Computed values

* LiZnI3 (lithium zinc iodide) (space group P1, #1): r²SCAN+rVV10 net spin moment 0.00 Bohr magnetons per atom
* Fe-Co-Pt compound Fe2CoPt (space group Fm-3m, #225): r2SCAN net spin moment 2.22 Bohr magnetons per atom
* Zn5InGaO8 (zinc indium gallium oxide) (space group P2/m, #10): r2SCAN net spin moment 0.00 Bohr magnetons per atom
* Rb2CoSe2 (rubidium cobalt selenide) (space group Ibam, #72): r²SCAN+rVV10 net spin moment 0.00 Bohr magnetons per atom
* GdBi22Cu8ScO48 (space group C2, #5): r²SCAN+U (remark: the magnetic order is undecided) net spin moment 0.09 Bohr magnetons per atom
* SiBCP (space group Pmn21, #31): r²SCAN+rVV10 net spin moment 0.00 Bohr magnetons per atom
* KNi34Zn23GaGe5 (space group Cmmm, #65): r2SCAN net spin moment 0.00 Bohr magnetons per atom
* rhombohedral perovskite LaCuO3: r²SCAN+U net spin moment 0.00 Bohr magnetons per atom
* Ba2TiO3(O2) (space group P212121, #19): r2SCAN net spin moment 0.00 Bohr magnetons per atom
* W3AlB3 (tungsten aluminum boride) (space group Cmcm, #63): r2SCAN net spin moment 0.00 Bohr magnetons per atom
* Y5TaN6 (yttrium tantalum nitride) (space group P63/mmc, #194): r2SCAN net spin moment 0.00 Bohr magnetons per atom
* NaCu3Ti2Ta2O12 (space group Pn-3, #201): r2SCAN (remark: the magnetic order is undecided) net spin moment 0.10 Bohr magnetons per atom
* ilmenite-type ZnTiO3 (space group R-3): r²SCAN+U net spin moment 0.00 Bohr magnetons per atom
* Li17Mg18Ni4 (space group I4/mmm): r2SCAN (remark: the magnetic order is undecided) net spin moment 0.00 Bohr magnetons per atom
* Cr2Mo3O12 (chromium molybdenum oxide) (space group R-3, #148): r2SCAN net spin moment 0.00 Bohr magnetons per atom
* Ag12Mg5PdSi6Se24 (space group C2): HSEsol net spin moment 0.00 Bohr magnetons per atom
* hollandite-type IrO2: r2SCAN net spin moment 0.00 Bohr magnetons per atom
* Ti5Fe2Ru8Sn2Si3 (space group R-3m, #166): r²SCAN+rVV10 net spin moment 0.00 Bohr magnetons per atom
* PbBi6O4(PO4)4 (space group P-1, #2): r2SCAN net spin moment 0.00 Bohr magnetons per atom
* Ta2WC3 (tantalum tungsten carbide) (space group P-6m2, #187): r2SCAN net spin moment 0.00 Bohr magnetons per atom
* Hf2PbN (space group P63/mmc): r2SCAN net spin moment 0.00 Bohr magnetons per atom
* Au-Zn compound Au5Zn (space group C2/m, #12): LDA net spin moment 0.00 Bohr magnetons per atom
* TeSe2 (space group P-3m1, #164): r²SCAN+D4 net spin moment 0.00 Bohr magnetons per atom
* CdBe2S3 (cadmium beryllium sulfide) (space group Cmc21, #36): HSE06 net spin moment 0.00 Bohr magnetons per atom